[DFT (LDA)] (100)-oriented As1 Ca1 H1 Mn1 surface in P4/nmm, 5.7 Å slab: WF = 3.25 eV
[r2SCAN+D3(BJ)] (100)-oriented Rh5 Ti1 surface in Cmmm, 3.8 Å slab: average DOS within approximately ±0.2 eV of the Fermi level = 1.692 states/eV per atom
[r2SCAN+D3(BJ)] Sn2Ge2S3Se5 in Pm, sheet, 2 layers: cleaving energy = 0.32 J/m²
[SCAN+rVV10] (101)-oriented Ca5 Pd4 Rh1 surface in P4/mmm, 10.3 Å slab: average DOS within approximately ±0.2 eV of the Fermi level = 0.396 states/eV per atom
[GAM] (10-11)-oriented Ca1 Mg6 Zn6 surface in P6/mmm, 12.6 Å slab (remark: doubtful: it includes the strain energy of another functional's geometry): γ_surf = 1.08 J/m²
[hybrid DFT (HSE06)] Se7 Ta1 Te1 W3 in P3m1: average DOS within approximately ±0.4 eV of the Fermi level = 0.203 states/eV per atom
[DFT-PBEsol] Rb2Pt3Se4 in Fmmm: heat of formation = -0.65 eV per atom
[DFT-PBEsol] (100)-oriented Ce1 Ge2 Rh2 surface in I4/mmm, 4.1 Å slab: average DOS within approximately ±0.2 eV of the Fermi level = 2.006 states/eV per atom